First-principles data

[r²SCAN+rVV10 + spin-orbit coupling] substitutional Au on the Se site in freestanding 1T-PtSe2 monolayer (remark: such values missed their lab check): (0/1+) level relative to the valence band maximum = 0.59 eV, (0/1+) level's depth below the conduction band minimum = 0.81 eV, charge-state transition energy E(+1/0) on the absolute vacuum scale = -5.16 eV, (1−/0) level relative to the valence band maximum = 1.43 eV, (1−/0) level's depth below the conduction band minimum = -0.03 eV, charge-state transition energy E(0/-1) on the absolute vacuum scale = -4.32 eV
[r²SCAN+rVV10] amorphous Si36O75H6 cell representing SiO2 with one OH per six silicon atoms, reaction Si-OH + HF → Si-F + H2O of one molecule with one Si-OH bond, at one 1.62 Å bond picked for a low transition state, with the attacked Si bonded to 4 O, and the leaving O to 1 H and 1 Si at an angle of 122° to the bond, at the transition state (remark: the glass is a bond-switching model; the highest of 2 saddles): imaginary frequency (rest of the glass fixed) = 224 cm⁻¹, Si(attacked)–O(leaving) distance = 1.74 Å, Si···F separation of the attacked centre and the guest molecule's F = 2.16 Å, F(molecule)–H(transferred) distance = 1.51 Å, distance between the leaving O and the transferred H = 1.01 Å
[r²SCAN ΔSCF on HSE06 geometries] Si3N4 on the polar faces of Al0.25Ga0.75N, N atom (bonded to 3 Si at 1.71 to 1.80 Å; 0.0 Å from the defect's centre; 3.2 Å into the amorphous Si3N4 from the interface at the metal face (0001) of Al0.25Ga0.75N) at an N dangling bond (backed by two Si) (charge -1; 3.2 Å into the amorphous Si3N4 from the interface at the metal face (0001) of Al0.25Ga0.75N) in a stack (remark: atoms' shifts narrowly missed their lab check; one small model of the interface; the defect has rebonded away from its first site): N 1s core-level shift relative to the same atom in the defect-free structure = -1.03 eV
[optB88-vdW//rev-vdW-DF2] H-transfer step from adsorbed CH2NH2 to the Ir(111) surface, CH2NH2* → CH2NH* + H* (remark: the same calculation in rev-vdW-DF2 missed its lab check): barrier height from the adsorbed reactant to the transition state = 1.29 eV
[ωB97M-V without VV10//ωB97X-D3(BJ)] gaseous Y(EtCp), name: (ethylcyclopentadienyl)yttrium (remark: not checked against measurements; a ground state's spin is unsure): isotropic static electronic polarizability = 30.7 Å^3
[non-spin-polarized r²SCAN+rVV10//rev-vdW-DF2 in VASP] SiFI(ads) → SiF(ads) + I(ads) on PtSi(011) (remark: the same calculation in rev-vdW-DF2 missed its lab check; these minima needn't be the lowest): forward energy barrier measured from the nearest reactant-side minimum along the reaction path = 0.070 eV, intrinsic reverse barrier from the local minimum adjoining the transition state on the product side = 0.666 eV
[LDA on r²SCAN+rVV10 geometries] bulk anatase (I41/amd) TiO2 (remark: not checked against measurements; these methods wrongly put other TiO2 phases below rutile): energy relative to bulk rutile (P42/mnm) = -35.8 meV per cation
[ωB97X-D3(BJ)] gaseous Me2S⁺, doublet, cation of: dimethyl sulfide: Hirshfeld charge per CH3 group = 0.26 e, S Hirshfeld charge = 0.48 e, sum of Hirshfeld atomic spin populations within each CH3 group = 0.10, Hirshfeld spin population on the S atom = 0.80
[transition-state theory on rev-vdW-DF2//r²SCAN+rVV10] α-cristobalite SiO2(101) with 4.9 single Si-OH groups per nm², reaction O-MoOCl3* + H2O → O-MoCl3(OH)2* (addition across a double bond; following O-H* + MoOCl4 → O-MoOCl3* + HCl; the grafted Mo is bonded to one O of the surface), 1.63 nm² surface cell (remark: not checked against measurements; a higher saddle may lie on the way): log10 of the reaction rate per free site in s⁻¹ from the gas at 1 Torr and 100 °C = -7.3, log10 of the reaction rate per free site in s⁻¹ from the gas at 1 Torr and 200 °C = -5.4, log10 of the reaction rate per free site in s⁻¹ from the gas at 1 Torr and 300 °C = -4.2, log10 of the reaction rate per free site in s⁻¹ from the gas at 1 Torr and 400 °C = -3.3, log k (base 10, s⁻¹) referenced to the adsorbed state, T = 100 °C = -6.5, log k (base 10, s⁻¹) referenced to the adsorbed state, T = 200 °C = -2.5
[ωB97M-V//ωB97X-D3(BJ)] gas-phase dissociative ionization e⁻ + Ir(EtCp)(C2H4)2 → Ir(EtCp)(C2H4)⁺ + C2H4 + 2 e⁻ (remark: not checked against measurements): thermodynamic threshold energy at 0 K = 8.73 eV
[ωB97X-D3(BJ)] gaseous AuO⁻, singlet, anion of: gold monoxide: R_Au–O = 1.862 Å
[HSE] an N dangling bond (backed by three Ga) with added H near the interface of Al2O3 on Al0.25Ga0.75N(0001), 1.2 Å into the Al0.25Ga0.75N from interface 2, the N face, (000-1), of Al0.25Ga0.75N against Al2O3 (remark: one site in one model; a lower structure may be missing; not checked against measurements): binding energy (positive if bound) relative to interstitial H 5.0 Å into the Al0.25Ga0.75N (Fermi level at the VBM of Al0.25Ga0.75N) = 1.77 eV, binding energy (positive if bound) relative to interstitial H 5.0 Å into the Al0.25Ga0.75N (Fermi level at mid-gap of Al0.25Ga0.75N) = 3.30 eV, binding energy (positive if bound) relative to interstitial H 5.0 Å into the Al0.25Ga0.75N (Fermi level at the CBM of Al0.25Ga0.75N) = 1.66 eV